Simulation summary

| Formula | Case | Functional | Remark | Log10 of the uptake rate on Ru(0001) over that on SiOCH (150 °C) |
|---|---|---|---|---|
| bare Ru(0001) surface versus a methylated amorphous SiO2 surface used to model SiOCH, with 2.8 Si-CH3 and 1.4 OH per nm² | initial uptake of tricarbonyl(trimethylenemethane)ruthenium after the inhibitor trimethoxy(propyl)silane (100 Pa; a layer with a one-molecule gap in each cell wherever it stays), precursor at 10 Pa | transition-state theory on optB88-vdW//r2SCAN+rVV10 (no better than guessing on published processes) | r2SCAN+rVV10 missed its lab check on sticking probabilities; first steps on ideal surfaces, not a film's selectivity; one patch of a glass that a learned potential made; the slab may have a lower form; this approach missed its lab check on selectivity; uptake on Ru(0001) may be too high; uptake on SiOCH may be too low | 8.2 |